BaSO₃ (barium sulfite) (P2₁/m); DFT (r2SCAN); bulk modulus 56 GPa
TaSe₂ (tantalum diselenide) (R3̄m); r²SCAN+D3(BJ); lattice constant a 3.481 Å; lattice constant c 19.25 Å; density 8.356 g/cm³; mean distance to the nearest neighbour 2.590 Å; mean distance from Ta to its 6 nearest neighbours 2.590 Å [experiment: a = 3.428, c = 19.1 Å (3R, phase reported at Ta excess x 0.03-0.25), density = 8.593 g/cm³ (CdCl2 type, powder, X-ray density)]
GaBF₄ (I4̄2m); DFT (PBEsol); formation energy -2.47 eV/atom
BaSbAsO6 (P312); DFT (PBEsol); elastic constant C33 127.5 GPa; elastic constant C44 38.75 GPa; Poisson's ratio (Hill average) 0.301; longitudinal speed of sound in a polycrystal 5.564 km/s; transverse speed of sound in a polycrystal 2.969 km/s; elastic Debye temperature 403.1 K
Pt₂Pd₃ (I4/mmm); EAM (force field); elastic constant C44 82.00 GPa; Poisson's ratio (Hill average) 0.387; longitudinal speed of sound in a polycrystal 4.581 km/s; transverse speed of sound in a polycrystal 1.971 km/s; elastic Debye temperature 270.6 K
Zn₄SSeTe₂ (Amm2); OFR2; hole mass (harmonic mean over directions) 0.248 m_e
Ta₅Ru (Cmmm), +3% strain applied along the [100] axis; DFT (PBEsol); density of states within about 0.2 eV of the Fermi level 0.748 states/eV per atom; energy relative to the unstrained cell 9.257 meV/atom; uniaxial stress, positive in tension 6.375 GPa
cubic manganese hexafluorozirconate, -0.5% equibiaxial strain in (001); r²SCAN+rVV10; magnetic moment 0.62 μB/atom
Mg₂PtAg (Pmmm); DFT (PBEsol); formation energy -0.53 eV/atom
NaSr₂AcTe₂Se₂ (P2/m); DFT (PBEsol); bulk modulus 39 GPa
S (sulfur) (Cmcm), 8 GPa; HSE06+D3; theoretical smallest direct gap 1.419 eV
BaAuZn₂ (R3̄m), in the BaPdZn₂ lattice; MACE-MPA-0 (machine-learned potential) (remark: without LO-TO splitting); highest zone-center phonon 159 cm-1
MgHf3O4 (Pm-3m); HISS (remark: without LO-TO splitting); highest zone-center phonon 421 cm-1
Mg2V2O7 (P-1); DFT (r2SCAN); lowest optical phonon at the zone centre (negative if imaginary) 68.65 cm⁻¹; mean electronic relative permittivity 3.760; long-wavelength refractive index (mean over directions) 1.939
WPt₂Cu (Cmmm); DFT (r2SCAN); volume 14.4 Å³/atom
CaNiSn (P4/nmm); DFT (PBEsol); volume 21.8 Å³/atom
GaVO4 (P2/c); DFT (PBEsol); static dielectric constant 36.9
La₂PtPdP₂ (P6̄m2), -2% equibiaxial strain in (0001); hybrid DFT (HSE06); density of states within about 0.2 eV of the Fermi level 0.256 states/eV per atom; mean in-plane stress, positive in tension -5.147 GPa
RbCuO₂ (Cmcm); DFT (r2SCAN) (remark: doubtful); mean lattice thermal conductivity at 300 K 5.575 W/(m K); mean lattice thermal conductivity at 300 K with a single isotope of each element 5.635 W/(m K)
BaMgS₂O₈ (R3̄), +2.4% equibiaxial strain in (101̄0); r²SCAN+D3(BJ)-ATM; mean electronic relative permittivity 2.592; long-wavelength refractive index (mean over directions) 1.610
Cs₂PbClI₂Br₃ (Fmm2); DFT (r2SCAN); highest zone-centre vibration of the computed cell 220.5 cm⁻¹
KIrSe₂ (R3m); DFT (LDA) (remark: doubtful: it includes the strain energy of another functional's geometry); formation energy -0.64 eV/atom
ReMoS₃Te (P3m1), 1.5 GPa; HSE06+D3(BJ); lowest optical phonon at the zone centre (negative if imaginary) 38.12 cm⁻¹
AuAlO₂ (Pna2₁); mBJ; theoretical smallest direct gap 1.648 eV